Computed values

EAM (force field) run on B2 PdAl in Pm-3m finished: average volume per atom = 16.1 Å³/atom
HSE06 run on hexagonal CdSe, under uniaxial strain of -1.5% in the [11-20] direction finished: calculated lowest direct bandgap = 1.514 eV; vs experiment: unstrained CdSe (P63mc): band gap 1.8 eV (0 K)
HSE06 run on calcium platinum gold phosphide (Ca2PtAuP2) in P-6m2, biaxial ε_∥ = +3%, (001) plane finished: lowest optical phonon frequency at Γ (imaginary shown as negative) = 45.62 cm⁻¹
PBEsol run on intermetallic MoCu in P4/mmm, same cell size and shape as MoIr finished: electronic density of states near the Fermi level (within about 0.2 eV) = 0.883 states/eV per atom, mean Fermi speed = 4.621 10⁵ m/s
PBEsol+U run on Mg4HgSe2Te3 in Imm2 finished: conduction-band effective mass = 0.13 m_e
HSE06 run on MgZrTeO6 in P312, +3% biaxial strain in the (11-20) plane finished: unit cell dimension a = 5.349 Å, c = 4.670 Å, ρ = 5.001 g/cm3, mean NN distance = 1.964 Å, shortest Mg–X distance (X in the first shell) = 2.147 Å, longest center-to-vertex distance in the Mg coordination polyhedron = 2.526 Å
r2SCAN run on K2Sn2PSb in P3m1 finished: conduction-band effective mass = 0.24 m_e
PBEsol run on cobalt iridium nickel silicide (CoIr2NiSi2) in I-4 finished: average volume per atom = 13.4 Å³/atom
HSE06 run on LaPtGe3 in I4mm finished: electronic density of states near the Fermi level (within about 0.2 eV) = 0.199 states/eV per atom
LDA run on Hg4MgZnSeTe5 in Cm (remark: doubtful: it includes the strain energy of another functional's geometry) finished: formation energy per atom = -0.25 eV/atom
HSE06 run on HgPbSe2 in P-4m2 finished: mixing energy relative to HgSe and PbSe in the F-43m structure = 38.57 meV/atom
TM run on titanium oxide (Ti4O) in Pm-3m, same cell size and shape as Zr4O finished: calculated VBM–CBM gap = 0.00 eV